{"compound": "Sr₂MgCu₃As₄", "space_group": "C222", "system": "Mn_Cu (5-fold site), 1-in-9 replacement", "method": "r2SCAN+rVV10", "density of states within about 0.4 eV of the Fermi level [states/eV per atom]": 0.144, "net spin moment of the cell [μB]": 4.305, "largest spin moment on one atom [μB]": 3.836}
{"compound": "Hf₂ZrIrAu₂Al₃", "space_group": "Amm2", "system": "V_Au⁰, 36-atom supercell", "method": "rev-vdW-DF2", "density of states within about 0.4 eV of the Fermi level [states/eV per atom]": 0.603}